When Ni(tmeda)Cl adsorbed on Al-terminated NiAl(100) (tmeda: tetramethylethylenediamine) is calculated with rev-vdW-DF2, the smallest bond length between Ni of the adsorbate and Al of the surface is 2.33 Å, the shortest Ni(adsorbate)–Ni(surface) bond length is 2.74 Å, the smallest bond length between N of the adsorbate and Al of the surface is 2.23 Å, the smallest bond length between Cl of the adsorbate and Al of the surface is 2.27 Å, the nickel–nitrogen bond length in the adsorbate is 2.10 Å and the longest C-N bond length in the adsorbate is 1.50 Å. When an extra Mo atom in amorphous Al2SiO5 (charge +3, Fermi level at mid-gap, mean over cells' lowest sites) is calculated with HSE06 on r2SCAN geometries (remark: not checked against measurements; a learned potential made the glass), the E_sol vs. isolated Mo atom is -2.68 eV. We ran DFT (LDA) on rutile TiO2 with 2 W for Ti and 1 Ti vacancy in 16 formula units (lowest arrangement found, stress-free, space group Fmmm, the ideal rutile cell's axes a ≤ b) (remark: the same calculation in PBEsol on the r2SCAN+rVV10 structure missed its lab check) and found that its electronic dielectric constant along a is 7.19, its ε_∞ (E ∥ b) is 7.19 and its c-axis electronic dielectric constant is 8.01. When La_Hf-V_O in ordered Hf0.5Zr0.5O2 (Pc) (polar orthorhombic phase, Hf and Zr in alternate (001) planes, charge +2, spin 1/2, on the O site with 2 Hf and 1 Zr at a mean 2.11 Å, about C1 symmetry, nucleus: Zr with 7 O at 2.03 to 2.28 Å, 2.28 Å from the atom with the most spin) is calculated with hybrid DFT (HSE06) (remark: the defect's images may have set the spin's place; the isotropic part is numerically unsure by about 3 MHz; the isotropic part lacks core polarization), the ⁹¹Zr isotropic hyperfine coupling constant is 5.14 MHz.